Calculated properties

Calculations on tetragonal Ru3Zn2Si2 (I4/mmm, No. 139) with r2SCAN meta-GGA yield a bulk modulus of 200 GPa.

Calculations on Ba6Ta5O18 (R-3m) with r2SCAN meta-GGA yield a bulk modulus of 135 GPa.

With r2SCAN meta-GGA, we obtain for tetragonal La2Ta2O7Cl2 (P42/m, No. 84) a bulk modulus of 78 GPa.

Calculations on orthorhombic Nd7ThRu8O24 (Pmm2, No. 25) with r2SCAN meta-GGA yield a bulk modulus of 214 GPa.

With r2SCAN meta-GGA, we obtain for monoclinic Gd3BiO3 (C2/m, No. 12) a bulk modulus of 98 GPa.

With r2SCAN meta-GGA, we obtain for hexagonal Y4Ir5 (P63/mmc, No. 194) a bulk modulus of 129 GPa.

Calculations on Hf5SnN8 (C2/m) with r2SCAN meta-GGA yield a bulk modulus of 201 GPa.

With r2SCAN meta-GGA, we obtain for Hf2NbWC4 (R-3m) a bulk modulus of 300 GPa.

With r2SCAN+rVV10, we obtain for tetragonal Li6MgTe4 (P42/nmc, No. 137) a bulk modulus of 28 GPa.

With r2SCAN meta-GGA, we obtain for LiSbS2 (Pnma) a bulk modulus of 32 GPa.

With r2SCAN+U, we obtain for VP2O7 (P-1) a bulk modulus of 44 GPa.

With r2SCAN+rVV10, we obtain for triclinic Cs2As6Te (P1, No. 1) a bulk modulus of 10 GPa.